First-principles data

We ran SevenNet-l3i5 (machine-learned potential) on ordered MnS₀.₅Se₀.₅ in P6̄m2 (uniaxial strain ∥ [11̄00]: -1%) (remark: doubtful: it relaxed to a cell whose proportions differ from the given one's by over 8%) and found that its elastic strain energy is 0.541 meV atom⁻¹ and its uniaxial stress (tension positive) is -0.967 GPa.